Within DFT (r2SCAN), a (001)-oriented Ta$_{9}$TlGaTe$_{4}$ surface (P4/mmm, No. 123) is found to have a work function Φ of 3.05 eV.
a (0001)-oriented Pt$_{3}$Ga$_{2}$Te$_{2}$ surface (R-3m, No. 166) was studied in DFT (PBEsol), where its work function Φ equals 4.49 eV.
Within DFT (r2SCAN), a (111)-oriented Mg$_{3}$Ni$_{2}$Ge surface (Fd-3m, No. 227) (treated as non-magnetic) is found to have a work function Φ of 3.19 eV.
a (110)-oriented full-Heusler Co$_{2}$FeAl surface was studied in DFT (r2SCAN), where its work function Φ equals 4.77 eV.
The (131) surface of FePd5 (Cmmm) was studied in DFT (r2SCAN), where its work function Φ equals 4.97 eV.
The (101) surface of Zr2Al5Ge (Cmmm) was studied in DFT (r2SCAN), where its work function Φ equals 4.01 eV.
The (301) surface of MoGa2 (Fddd) was studied in DFT (r2SCAN), where its work function Φ equals 4.35 eV.
Within DFT (r2SCAN), a (10-10)-oriented hcp Ag surface is found to have a work function Φ of 4.38 eV. As measured, Ag (phase not stated) has a work function of 4.26 eV (polycrystal, not well substantiated, photoelectric).